a-SiO₁.₂₂N₀.₅₂ deposited on 4H-SiC | r2SCAN with hybrid band edges (remark: a learned potential made the glass) | hole barrier height: 0.978 eV
a-ZrO₂–Ir₃Ti interface | r2SCAN with HSE06 band edges (remark: a learned potential made the glass; doubtful) | Φ_Bp: 3.29 eV
a-HfO₂–Ba₃Ir interface | r2SCAN with HSE06 band edges (remark: a learned potential made the glass; doubtful) | Φ_Bp: 4.66 eV
1L bismuth selenide supported on niobium disulfide | r2SCAN+rVV10 with HSE06 band edges (remark: this method failed a lab check: a barrier's change between two contacts, against spectra) | Φ_Bp: 0.417 eV